Relaxed structures from a DFT study of C on Al's site in AlN (P63mc)

They can include metastable forms, forms that only their symmetry keeps from distorting, and reference structures, such as a clean host or a free molecule. Many lattices were held, and may come from another functional. Learned potentials proposed many of the starting structures, and made any amorphous part.

A supercell with the defect (35 Al, 1 C and 36 N atoms, net moment 1 μB), relaxed in r2SCAN:
72
Lattice="-7.7678 -2.6908 -4.9789 7.7678 2.6908 -4.9789 4.6607 -8.0725 4.9789" pbc="T T T"
N -1.551 -0.911 -8.072
N 1.556 -0.889 -8.044
Al -0.001 -1.793 -7.464
N 1.544 -4.502 -5.572
N -3.127 -1.777 -5.576
N 0.008 -1.8 -5.568
N 4.627 0.836 -5.558
N -1.571 -4.479 -5.55
N 3.121 -1.873 -5.547
N 4.764 -4.713 -5.446
Al 1.544 -6.311 -5.005
Al -3.121 -3.565 -4.966
Al 0 -3.594 -4.973
Al -1.546 -0.875 -5.018
Al 1.563 -0.911 -4.972
Al 4.656 -0.935 -4.962
Al 6.175 1.794 -5.003
Al 3.115 -3.688 -4.95
C 5.17 -5.986 -4.766
N 4.791 -6.204 -3.343
N 1.55 -6.261 -3.099
N 7.804 -6.264 -3.066
N -3.11 -3.59 -3.069
N -0.002 -3.589 -3.072
N 3.115 -3.588 -3.065
N 6.245 -3.564 -3.065
N -1.551 -0.902 -3.123
N 4.66 -0.903 -3.062
N 7.776 -0.892 -3.076
N -4.632 -6.295 -3.047
N -1.576 -6.298 -3.049
N 1.552 -0.864 -3.048
Al 3.137 -7.159 -2.658
Al -3.101 -7.249 -2.45
Al 0.012 -7.17 -2.497
Al 6.265 -7.168 -2.508
Al -4.653 -4.498 -2.474
Al -1.559 -4.494 -2.485
Al 1.552 -4.482 -2.485
Al 7.794 -4.472 -2.466
Al 4.692 -4.445 -2.508
Al -3.086 -1.794 -2.476
Al -0.013 -1.785 -2.494
Al 3.098 -1.78 -2.473
Al 6.223 -1.78 -2.472
Al 9.326 -1.807 -2.492
Al 4.652 0.902 -2.497
N 3.15 -7.153 -0.706
N 0.045 -7.154 -0.604
N 6.205 -7.183 -0.616
N 10.697 -4.592 -0.635
N -1.556 -4.514 -0.583
N 1.559 -4.462 -0.589
N 4.643 -4.483 -0.614
N 7.712 -4.487 -0.574
N -0.019 -1.793 -0.594
N 3.06 -1.736 -0.568
N -1.696 -9.664 -0.469
Al 0.024 -8.909 0.03
Al -1.487 -6.294 0.032
Al 1.601 -6.264 -0.035
Al 4.658 -6.281 -0.011
Al 7.762 -6.284 -0.001
Al -0.004 -3.585 0.002
Al 3.101 -3.564 0.01
Al 6.189 -3.588 0.016
Al 1.475 -0.839 0.028
N 1.561 -6.272 1.86
N 4.631 -6.297 1.876
N 7.741 -6.284 1.916
Al 3.084 -7.194 2.541
Al 6.158 -7.131 2.524

A supercell with the defect (35 Al, 1 C and 36 N atoms, net moment 1 μB), relaxed in HSE06:
72
Lattice="-7.7678 -2.6908 -4.9789 7.7678 2.6908 -4.9789 4.6607 -8.0725 4.9789" pbc="T T T"
N -1.551 -0.91 -8.072
N 1.556 -0.888 -8.044
Al -0.001 -1.793 -7.465
N 1.544 -4.503 -5.572
N -3.128 -1.777 -5.575
N 0.008 -1.8 -5.567
N 4.626 0.834 -5.557
N -1.572 -4.478 -5.549
N 3.122 -1.875 -5.546
N 4.766 -4.724 -5.44
Al 1.543 -6.312 -5.006
Al -3.122 -3.564 -4.966
Al 0 -3.594 -4.973
Al -1.546 -0.874 -5.02
Al 1.563 -0.911 -4.972
Al 4.656 -0.936 -4.962
Al 6.174 1.794 -5.004
Al 3.115 -3.69 -4.949
C 5.182 -5.98 -4.763
N 4.795 -6.202 -3.355
N 1.551 -6.26 -3.099
N 7.804 -6.263 -3.066
N -3.11 -3.59 -3.069
N -0.001 -3.589 -3.071
N 3.115 -3.588 -3.064
N 6.246 -3.564 -3.065
N -1.551 -0.902 -3.124
N 4.66 -0.903 -3.061
N 7.776 -0.891 -3.075
N -4.631 -6.296 -3.046
N -1.577 -6.299 -3.048
N 1.552 -0.863 -3.046
Al 3.138 -7.158 -2.662
Al 0.012 -7.17 -2.498
Al 6.265 -7.166 -2.51
Al -4.653 -4.498 -2.474
Al -1.56 -4.494 -2.484
Al 1.552 -4.482 -2.485
Al 7.795 -4.472 -2.466
Al 4.693 -4.446 -2.509
Al -3.086 -1.793 -2.476
Al -0.013 -1.785 -2.495
Al 3.098 -1.779 -2.472
Al 6.223 -1.779 -2.472
Al 9.327 -1.807 -2.493
Al 4.652 0.902 -2.497
Al -3.1 -7.251 -2.448
N 3.151 -7.153 -0.709
N 0.046 -7.153 -0.605
N 6.205 -7.183 -0.617
N 10.694 -4.594 -0.635
N -1.556 -4.516 -0.582
N 1.559 -4.462 -0.588
N 4.642 -4.483 -0.615
N 7.71 -4.487 -0.573
N -0.02 -1.792 -0.593
N 3.059 -1.734 -0.566
N -1.703 -9.657 -0.465
Al 0.023 -8.908 0.03
Al -1.486 -6.296 0.033
Al 1.602 -6.264 -0.036
Al 4.657 -6.281 -0.011
Al 7.761 -6.285 -0.002
Al -0.004 -3.585 0.001
Al 3.101 -3.563 0.01
Al 6.188 -3.588 0.016
Al 1.473 -0.837 0.028
N 1.561 -6.272 1.86
N 4.631 -6.297 1.876
N 7.741 -6.284 1.917
Al 3.083 -7.194 2.542
Al 6.157 -7.13 2.525

A supercell with the defect (35 Al, 1 C and 36 N atoms, net moment 1 μB), relaxed in PBEsol:
72
Lattice="-7.7678 -2.6908 -4.9789 7.7678 2.6908 -4.9789 4.6607 -8.0725 4.9789" pbc="T T T"
N -1.551 -0.912 -8.071
N 1.555 -0.888 -8.044
Al -0.001 -1.794 -7.464
N 1.542 -4.502 -5.573
N -3.129 -1.776 -5.575
N 0.008 -1.8 -5.566
N 4.629 0.838 -5.557
N -1.573 -4.479 -5.548
N 3.122 -1.877 -5.546
N 4.762 -4.733 -5.442
Al 1.546 -6.309 -5.005
Al 3.118 -3.693 -4.953
Al -3.122 -3.563 -4.966
Al -0.001 -3.593 -4.972
Al -1.546 -0.87 -5.021
Al 1.565 -0.912 -4.972
Al 4.656 -0.936 -4.962
Al 6.177 1.794 -5.002
C 5.17 -5.986 -4.769
N 4.794 -6.203 -3.363
N 1.549 -6.259 -3.099
N 7.802 -6.264 -3.066
N -3.111 -3.589 -3.068
N -0.002 -3.588 -3.071
N 3.116 -3.589 -3.065
N 6.245 -3.566 -3.064
N -1.551 -0.897 -3.122
N 4.66 -0.903 -3.061
N 7.776 -0.893 -3.075
N -4.631 -6.294 -3.046
N -1.578 -6.3 -3.047
N 1.552 -0.863 -3.047
Al 3.142 -7.156 -2.669
Al 0.012 -7.171 -2.499
Al 6.262 -7.166 -2.508
Al -4.654 -4.496 -2.475
Al -1.56 -4.494 -2.485
Al 1.552 -4.481 -2.484
Al 7.795 -4.473 -2.467
Al 4.692 -4.449 -2.508
Al -3.086 -1.792 -2.477
Al -0.014 -1.784 -2.495
Al 3.099 -1.781 -2.473
Al 6.222 -1.78 -2.471
Al 9.327 -1.808 -2.494
Al 4.651 0.902 -2.497
Al -3.102 -7.25 -2.446
N 3.153 -7.152 -0.716
N 0.046 -7.154 -0.606
N 6.205 -7.184 -0.616
N 10.724 -4.577 -0.618
N -1.557 -4.518 -0.583
N 1.559 -4.462 -0.587
N 4.641 -4.483 -0.614
N 7.715 -4.487 -0.572
N -0.021 -1.795 -0.593
N 3.057 -1.732 -0.566
N -1.715 -9.656 -0.466
Al 0.019 -8.91 0.029
Al -1.489 -6.3 0.032
Al 1.605 -6.265 -0.037
Al 4.658 -6.281 -0.01
Al 7.762 -6.285 0
Al -0.005 -3.587 0.001
Al 3.1 -3.561 0.011
Al 6.188 -3.589 0.017
Al 1.471 -0.833 0.024
N 1.564 -6.275 1.861
N 4.63 -6.297 1.875
N 7.739 -6.285 1.918
Al 3.088 -7.191 2.547
Al 6.157 -7.132 2.527

A supercell with the defect (35 Al, 1 C and 36 N atoms, net moment 1 μB), relaxed in RPBE:
72
Lattice="-7.7678 -2.6908 -4.9789 7.7678 2.6908 -4.9789 4.6607 -8.0725 4.9789" pbc="T T T"
N -1.551 -0.912 -8.071
N 1.555 -0.888 -8.044
Al -0.002 -1.794 -7.464
N 1.543 -4.502 -5.573
N -3.129 -1.776 -5.575
N 0.007 -1.8 -5.566
N 4.629 0.837 -5.557
N -1.573 -4.479 -5.548
N 3.121 -1.876 -5.546
N 4.757 -4.725 -5.447
Al 1.547 -6.31 -5.006
Al 3.117 -3.691 -4.953
Al -3.122 -3.563 -4.966
Al -0.001 -3.594 -4.973
Al -1.547 -0.87 -5.022
Al 1.564 -0.912 -4.972
Al 4.656 -0.936 -4.962
Al 6.177 1.795 -5.003
C 5.174 -5.984 -4.766
N 4.788 -6.206 -3.353
N 1.55 -6.259 -3.099
N 7.802 -6.265 -3.065
N -3.111 -3.589 -3.068
N -0.002 -3.588 -3.071
N 3.116 -3.588 -3.065
N 6.245 -3.565 -3.064
N -1.551 -0.898 -3.123
N 4.66 -0.903 -3.061
N 7.776 -0.893 -3.075
N -4.631 -6.294 -3.046
N -1.578 -6.299 -3.048
N 1.552 -0.864 -3.047
Al 3.141 -7.156 -2.668
Al 0.012 -7.171 -2.5
Al 6.262 -7.167 -2.507
Al -4.654 -4.496 -2.475
Al -1.56 -4.494 -2.485
Al 1.552 -4.481 -2.484
Al 7.795 -4.473 -2.467
Al 4.692 -4.449 -2.506
Al -3.085 -1.792 -2.477
Al -0.014 -1.784 -2.496
Al 3.099 -1.781 -2.473
Al 6.222 -1.78 -2.471
Al 9.327 -1.808 -2.494
Al 4.651 0.902 -2.497
Al -3.103 -7.249 -2.448
N 3.153 -7.152 -0.716
N 0.047 -7.154 -0.606
N 6.205 -7.184 -0.615
N 10.728 -4.575 -0.617
N -1.558 -4.518 -0.582
N 1.559 -4.462 -0.587
N 4.642 -4.483 -0.613
N 7.715 -4.487 -0.572
N -0.021 -1.794 -0.594
N 3.057 -1.733 -0.566
N -1.71 -9.664 -0.47
Al 0.018 -8.91 0.029
Al -1.49 -6.3 0.031
Al 1.605 -6.266 -0.038
Al 4.658 -6.281 -0.01
Al 7.762 -6.285 -0.001
Al -0.005 -3.587 0.001
Al 3.1 -3.561 0.011
Al 6.188 -3.588 0.017
Al 1.472 -0.835 0.024
N 1.564 -6.275 1.861
N 4.629 -6.298 1.875
N 7.74 -6.285 1.917
Al 3.088 -7.192 2.548
Al 6.157 -7.133 2.525
